First-principles data

| crystal | space group | system | functional | remark | E_form [eV/atom] | lab value |
|---|---|---|---|---|---|---|
| CdCuLaPd | F4̄3m | - | SevenNet-0 (machine-learned potential) | - | -0.44 | - |
| ordered Sn₀.₂Ge₀.₆Si₀.₂ | R3m | - | GGA-PBE | - | 0.09 | - |
| AsGe₂SbSe₅ | P3m1 | - | rev-vdW-DF2 | - | -0.22 | - |
| SnGeSeTe | Pm | - | r²SCAN+rVV10 | - | -0.22 | - |
| BRuV | Pmma | - | GGA-PBE | - | -0.54 | - |
| Ag₂As₃Gd₃ | P6₃/mmc | - | PBE+U | - | -0.92 | - |
| In4NAsSb2 | R3m | - | MACE-MPA-0 (machine-learned potential) | - | 0.11 | - |
| AlGaNP | P3m1 | - | GGA-PBEsol | - | -0.48 | - |
| C₂GePb₃ | P3m1 | - | PET-OMat-S (machine-learned potential) | doubtful: it includes the strain energy of another functional's geometry | 1.16 | - |
| KLaO₆Zr₂ | Amm2 | - | GGA-PBEsol | - | -3.31 | - |
| C₂Co₃Mg₂Ni₃ | P4̄m2 | - | LDA | - | -0.19 | - |
| AgCu₂Ni | F4̄3m | - | r²SCAN | - | 0.21 | - |
| AlC₂PbY₆ | P4/mmm | - | PET-OMAD-S (machine-learned potential) | - | -0.57 | - |
| N₄SiTi₂ | Cc | - | PET-OMat-S (machine-learned potential) | doubtful: it relaxed to a cell whose proportions differ from the given one's by over 8% | -1.17 | - |
| HfZrPtP | P21/m | - | GGA-PBE | - | -1.14 | - |
| cubic O₃PbTi | Pm3̄m | - | r²SCAN | - | -2.52 | O3PbTi (macedonite, P4mm): formation enthalpy = -1198.7 kJ/mol, or -2.4847 eV/atom (298.15 K) |
| GeSc2Se2Te2 | - | sheet | r²SCAN | doubtful: it includes the strain energy of another functional's geometry | -1.20 | - |
| CGeTlV | R3m | - | PET-OMat-S (machine-learned potential) | - | 0.93 | - |
| B₃P₃Pd | Amm2 | - | PET-OMAD-S (machine-learned potential) | - | 0.15 | - |
| V4AlN3 | P63/mmc | - | PET-OMat-S (machine-learned potential) | - | -0.95 | - |
| SSb₂Te₂ | P3m1 | - | PBE+D3(BJ) | - | -0.18 | - |
| ordered InP₀.₂As₀.₆Sb₀.₂ | Cm | - | LAK | doubtful: it includes the strain energy of another functional's geometry | -0.40 | - |
| Al₆Ga₆NiSm₄ | Im3̄m | - | GGA-PBE | - | -0.52 | - |
| Au₃Bi₂ | P3̄m1 | - | GGA-PBE | - | 0.02 | - |